DFT results

According to HSE06 on r2SCAN geometries, a Ga atom (neighbours O at 1.82, 1.83, 1.83 and 1.84 Å; nearest metal Ga at 2.83 Å; 2.02 Å from the defect) at an O vacancy (charge +2; the missing O was bonded to 3 Ga; nearest metals Ga at 2.0 Å, Ga at 2.0 Å, Ga at 2.3 Å, Ga at 2.8 Å and Ga at 3.0 Å) in amorphous In-Ga-O with In:Ga = 1:5 (remark: such values missed their lab check; a learned potential made the glass) has a quadrupole interaction constant C_Q of the ⁷¹Ga nucleus of 24.3 MHz and a η (EFG) of 0.65.
According to LAK on r2SCAN geometries, an O atom (bonded to 1 Ga and 3 Zn; 3.06 Å from the defect) at interstitial H (charge -1; as a hydroxyl; nearest metals Zn at 2.3 Å, Zn at 2.3 Å, Zn at 2.6 Å, Zn at 2.7 Å and In at 2.8 Å) in amorphous In-Ga-Zn oxide (In:Ga:Zn = 1:3:6) (remark: such values missed their lab check; a learned potential made the glass; metals trap two of the electrons, and in HSE06 such forms are almost never as stable as charge +1; the sign means little, as η is near 1) has a C_Q(¹⁷O) of 2.88 MHz.
At the HISS level, an O dangling bond (backed by two Hf) near the interface of amorphous HfO2 on monolayer WSe2 (1.2 Å into the amorphous HfO2 from interface 2, total charge 0, reaction: O-H + H′2 → O-H′ + HH′) (remark: one path at one site in one model; an end point may not be fully relaxed; the path dips below its start; not checked against measurements) shows a relative energy of the initial configuration (zero: neutral passivated defect alone + gaseous H₂) of 0.33 eV.
According to r2SCAN+rVV10, the band of the scissor of CH2 bonded to C and Zn (one mode per cell) at the reacting site after the step O-SiMe3* + ZnEt2 → O-ZnEt* + SiMe3Et (earlier: SiMe3(NMe2) binds at O-H and loses NMe2 as HNMe2) on SiO₂(101) (α-cristobalite, 4.9 single silanols/nm²) (1.6 nm² cell) (remark: not checked against measurements; the product may have lower forms) has an infrared band strength per cell for out-of-plane polarisation of 3.4 km/mol.
At the r2SCAN+rVV10//rev-vdW-DF2 level, the reaction H2* → 2 H* on Si-terminated IrSi(011) (axes b < a < c) precovered with 12.7 H per nm² (1.57 nm² cell) (remark: the same calculation in rev-vdW-DF2 missed its lab check on clean surfaces' barriers; DFT didn't follow the whole path; the clean surface's value is doubtful) shows a ΔE_TS relative to the clean surface (gas-phase reference for both) of -0.30 eV.
According to DFT (LDA), a bilayer of GaSe-type GaInS2 (S-Ga-In-S from the bottom) on GaSe in AbbA AccA stacking (sites lettered from the bottom, anions in capitals, strained to a common lattice) (remark: not checked against measurements) has an E_rel vs. AbbA BaaB stacking of 59.06 meV per unit cell, a vertical separation between the closest atomic planes of neighboring layers of 3.767 Å and an electrostatic potential difference (vacuum above minus vacuum below) of -345.7 mV.
According to r2SCAN+rVV10, OH adsorbed on AlN(10-10), with one F on each top Al and one H on each top N (coverage 1.08 per nm², intact) (remark: not checked against measurements; a bond of the surface opens) has an adsorbate binding energy E_b (more negative = stronger binding) of -0.87 eV.
At the HSE06-D3(BJ)//r2SCAN+rVV10 with a ωB97M-V cluster correction level, the reaction O-H* + O-SiH2(NEt2)* → (O)2SiH2* + HNEt2 (later ligand exchange; following O-H* + SiH2(NEt2)2 → O-SiH2(NEt2)* + HNEt2; the grafted Si is bonded to one O of the surface) on Si(100)-(2×1) fully terminated by H–Si–Si–OH dimers, all oriented the same way along the row (1.18 nm² cell) (remark: not checked against measurements; may be largely strain) shows an E(separated products) − E(initial state) of 0.22 eV, a reaction energy to the adsorbed products, before desorption of -0.19 eV and a desorption energy of the gas-phase product of 0.41 eV.